Simulation summary

We ran DFT-r2SCAN on MgAlO(AsO4) [C2/c, No. 15] (remark: has imaginary modes) and found that its optical permittivity ε_opt is 2.99, its n is 1.73, its optical birefringence is 0.045, its below-gap reflectance is 0.072, its electronic polarizability is 8.54 Å³ per formula unit and its maximum polar-mode LO frequency ω_LO is 959 cm-1.

Measurements on KCl (Fm-3m) find an electronic permittivity of 2.2 (rock salt) and a refractive index of 1.472 (at 3800 nm). We ran DFT-HSE06 on rock-salt potassium chloride [Fm-3m, No. 225] and found that its optical permittivity ε_opt is 2.24, its n is 1.50, its optical birefringence is 0.000, its below-gap reflectance is 0.040 and its electronic polarizability is 4.24 Å³ per formula unit.

When AgSbSeS [R3m] is calculated with r²SCAN and r²SCAN+rVV10, the optical permittivity ε_opt is 10.1, the ε_ionic is 7.25, the n is 3.18, the optical birefringence is 0.669, the below-gap reflectance is 0.272 and the electronic polarizability is 19.0 Å³ per formula unit.

We ran DFT-r2SCAN on K2Zn2Si8O19 [C2] and found that its optical permittivity ε_opt is 2.48, its ε_ionic is 3.26, its n is 1.57, its optical birefringence is 0.010, its below-gap reflectance is 0.050 and its electronic polarizability is 32.8 Å³ per formula unit.

We ran r²SCAN and r²SCAN+rVV10 on SnICl [Pnma, No. 62] and found that its optical permittivity ε_opt is 6.04, its ε_ionic is 33.1, its n is 2.46, its optical birefringence is 0.369, its below-gap reflectance is 0.178 and its electronic polarizability is 14.2 Å³ per formula unit.

When MgZrSe2 [P63/mmc, No. 194] is calculated with DFT-r2SCAN, the optical permittivity ε_opt is 14.1, the ε_ionic is 3.54, the n is 3.76, the optical birefringence is 1.079, the below-gap reflectance is 0.336 and the electronic polarizability is 15.7 Å³ per formula unit.

When CuAl2Si2O7F2 [Pnma, No. 62] is calculated with r²SCAN and HSE06, the optical permittivity ε_opt is 2.66, the ε_ionic is 3.16, the n is 1.63, the optical birefringence is 0.060, the below-gap reflectance is 0.058 and the electronic polarizability is 12.6 Å³ per formula unit.

We ran DFT-HSE06 on Sr2CaMoO6 [Pmmn, No. 59] and found that its optical permittivity ε_opt is 3.94, its n is 1.98, its optical birefringence is 0.059, its below-gap reflectance is 0.109 and its electronic polarizability is 16.8 Å³ per formula unit.

When MnCrF4 [P21/c, No. 14] is calculated with r²SCAN+U and HSE06, the optical permittivity ε_opt is 2.34, the ε_ionic is 4.44, the n is 1.53, the optical birefringence is 0.019, the below-gap reflectance is 0.044 and the electronic polarizability is 5.78 Å³ per formula unit.

We ran DFT-r2SCAN on SrBi2O6 [P63/mcm, No. 193] and found that its optical permittivity ε_opt is 3.98, its ε_ionic is 6.50, its n is 1.99, its optical birefringence is 0.296, its below-gap reflectance is 0.110 and its electronic polarizability is 17.3 Å³ per formula unit.

We ran DFT-r2SCAN on Sr2YSbO6 [R-3, No. 148] and found that its optical permittivity ε_opt is 3.70, its ε_ionic is 19.0, its n is 1.92, its optical birefringence is 0.026, its below-gap reflectance is 0.100 and its electronic polarizability is 15.9 Å³ per formula unit.

We ran DFT-HSE06 on Mg3MoO6 [R-3] and found that its optical permittivity ε_opt is 3.98, its n is 2.00, its optical birefringence is 0.043, its below-gap reflectance is 0.110 and its electronic polarizability is 12.9 Å³ per formula unit.

When La2MgIrO6 [R-3] is calculated with DFT-HSE06, the optical permittivity ε_opt is 4.95, the n is 2.22, the optical birefringence is 0.046 and the below-gap reflectance is 0.144.

We ran DFT-HSE06 on LaZnAsO [R-3m, No. 166] and found that its optical permittivity ε_opt is 7.84, its n is 2.80, its optical birefringence is 0.175, its below-gap reflectance is 0.224 and its electronic polarizability is 12.9 Å³ per formula unit.

We ran r²SCAN+U and HSE06 on V3Mo(PO4)6 [P1, No. 1] and found that its optical permittivity ε_opt is 4.96, its ε_ionic is 12.3, its n is 2.23, its optical birefringence is 0.138, its below-gap reflectance is 0.144 and its electronic polarizability is 59.4 Å³ per formula unit.

In experiments on SeO2 (P42/mbc), the refractive index is 1.76 (at 589 nm) and the size of the birefringence is 0.03 (at 589 nm). We ran DFT-HSE06 on selenium dioxide [Cc, No. 9] and found that its optical permittivity ε_opt is 3.34, its n is 1.83, its optical birefringence is 0.199, its below-gap reflectance is 0.086 and its electronic polarizability is 4.85 Å³ per formula unit.

We ran r²SCAN and r²SCAN+rVV10 on rubidium sulfide [Pnma, No. 62] and found that its optical permittivity ε_opt is 3.32, its ε_ionic is 4.63, its n is 1.82, its optical birefringence is 0.015, its below-gap reflectance is 0.085 and its electronic polarizability is 10.6 Å³ per formula unit.

When Ba2CoO4 [P21/c, No. 14] is calculated with r²SCAN+U and HSE06, the optical permittivity ε_opt is 4.12, the ε_ionic is 13.0, the n is 2.03, the optical birefringence is 0.085, the below-gap reflectance is 0.115 and the electronic polarizability is 14.5 Å³ per formula unit.

When Ca2TaVO6 [P-1] is calculated with r²SCAN+U and HSE06, the optical permittivity ε_opt is 4.53, the ε_ionic is 19.2, the n is 2.13, the optical birefringence is 0.090, the below-gap reflectance is 0.130 and the electronic polarizability is 15.1 Å³ per formula unit.

We ran DFT-HSE06 on SrRhRuO6 [P312, No. 149] and found that its optical permittivity ε_opt is 9.53, its n is 3.09, its optical birefringence is 1.658, its below-gap reflectance is 0.261 and its electronic polarizability is 21.8 Å³ per formula unit.

When Sr3MgIrO6 [R-3c, No. 167] is calculated with DFT-HSE06, the optical permittivity ε_opt is 4.21, the n is 2.05, the optical birefringence is 0.127, the below-gap reflectance is 0.119 and the electronic polarizability is 18.4 Å³ per formula unit.

When Sb2SeS2 [Pnma, No. 62] is calculated with r²SCAN and r²SCAN+rVV10 (remark: has imaginary modes), the optical permittivity ε_opt is 19.2, the n is 4.38, the optical birefringence is 2.686, the below-gap reflectance is 0.395, the electronic polarizability is 28.8 Å³ per formula unit and the maximum polar-mode LO frequency ω_LO is 307 cm-1.

When ZnMnGa4Se8 [C2, No. 5] is calculated with r²SCAN+rVV10 and PBEsol+U, the optical permittivity ε_opt is 7.60, the ε_ionic is 2.88, the n is 2.76, the optical birefringence is 0.041, the below-gap reflectance is 0.219 and the electronic polarizability is 55.5 Å³ per formula unit.

When NiSc2TiO6 [R3] is calculated with r²SCAN+U and HSE06, the optical permittivity ε_opt is 4.59, the ε_ionic is 14.6, the n is 2.14, the optical birefringence is 0.049, the below-gap reflectance is 0.132 and the electronic polarizability is 14.1 Å³ per formula unit.